Computed values

hybrid DFT (HSE06) predicts that neutral v_In in orthorhombic Ca-Zn-In compound CaZnIn in Pnma, no. 62 (24-atom host supercell, chemical potentials taken from the elemental phases) (remark: doubtful: it includes the strain energy of another functional's geometry) has a formation energy E_f of 1.59 eV.
hybrid DFT (HSE06) predicts that a neutral Mg vacancy (next to 2 Ga and 10 Mg) in Mg14CrGa in P-6m2 (32-atom cell, from the pure elements) (remark: doubtful: it includes the strain energy of another functional's geometry) has a formation energy E_f of 0.92 eV.
vdW-DF-cx predicts that neutral H_i in hexagonal Ba-Co-Ga compound BaCo2Ga9 in P6/mmm, no. 191 (24-atom host supercell, chemical potentials taken from the elemental phases) (remark: doubtful: it includes the strain energy of another functional's geometry) has a formation energy E_f of 0.34 eV.
DFT-PBEsol gives neutral H_i in rhombohedral In6GaN7 (indium gallium nitride) in R-3, no. 148 (28-atom host supercell, chemical potentials taken from the elemental phases) a formation energy E_f of 0.73 eV.
mBEEF predicts that neutral Pm_i in trigonal Pm2O3 (promethium oxide) in P-3m1, no. 164 (supercell size: 30 atoms, chemical potential limit: O-rich) (remark: doubtful: it includes the strain energy of another functional's geometry) has a formation energy E_f of 14.99 eV.
BEEF-vdW predicts that neutral S_Mo (site 1 of 2) in monoclinic VMo2NbS8 (vanadium molybdenum niobium sulfide) in Cm, no. 8 (24-atom host supercell, chemical potentials taken from the elemental phases) (remark: doubtful: it includes the strain energy of another functional's geometry) has a formation energy E_f of 4.75 eV.
DFT (r2SCAN) gives a neutral P vacancy (next to 4 Ga) in In2Ga3P3Sb2 in Cm (30-atom cell, from the pure elements) (remark: doubtful) a formation energy E_f of 2.39 eV.
hybrid DFT (HSE06) predicts that neutral Hf_Pd in trigonal Hf-Pd-Ni-Al compound Hf2PdNi3Al2 in P3m1, no. 156 (32-atom host supercell, chemical potentials taken from the elemental phases) (remark: doubtful: it includes the strain energy of another functional's geometry) has a formation energy E_f of 3.52 eV.
revTPSS predicts that neutral v_Te (site 8 of 10) in triclinic Nb3Te5 (niobium telluride) in P1, no. 1 (supercell size: 32 atoms, chemical potential limit: Te-rich) (remark: doubtful: it includes the strain energy of another functional's geometry) has a formation energy E_f of 3.85 eV.
PET-OMat-S (machine-learned potential) gives neutral v_Hf (next to 1 C and 5 N) in tetragonal Hf5CN4 in I4/mmm, no. 139 (50-atom host supercell, chemical potentials taken from the elemental phases) a formation energy E_f of 2.72 eV.
DFT (r2SCAN) predicts that neutral v_Mg (next to 1 Au, 5 La, 4 Mg and 2 Ni) in orthorhombic Mg-La-Ni-Au compound Mg4La2NiAu in Amm2, no. 38 (32-atom host supercell, chemical potentials taken from the elemental phases) has a formation energy E_f of 1.67 eV.
hybrid DFT (HSE06) predicts that a neutral W vacancy in W4MoO12 in I4/mmm (34-atom cell, from the pure elements) (remark: doubtful: it includes the strain energy of another functional's geometry) has a formation energy E_f of -2.92 eV.
HSE06+D3(BJ) gives neutral Pt_i in triclinic HfTa2Pt2S10 (hafnium tantalum platinum sulfide) in P-1, no. 2 (30-atom host supercell, chemical potentials taken from the elemental phases) (remark: doubtful: it includes the strain energy of another functional's geometry) a formation energy E_f of 0.53 eV.
DFT (r2SCAN) predicts that neutral v_Zn (2-fold site) in orthorhombic ZnSnSiO5 in Amm2, no. 38 (48-atom host supercell, chemical potentials taken from the elemental phases) (remark: doubtful: it includes the strain energy of another functional's geometry) has a formation energy E_f of 4.74 eV.
optB86b-vdW gives neutral v_W in hexagonal WTiMo2Te8 (tungsten titanium molybdenum telluride) in P-6m2, no. 187 (48-atom host supercell, chemical potentials taken from the elemental phases) (remark: doubtful: it includes the strain energy of another functional's geometry) a formation energy E_f of 2.35 eV.
DFT-PBEsol predicts that neutral Sn_Se (3-fold site) in cubic Cr4SnSe8 (chromium tin selenide) in F-43m, no. 216 (26-atom host supercell, chemical potentials taken from the elemental phases) has a formation energy E_f of 2.24 eV.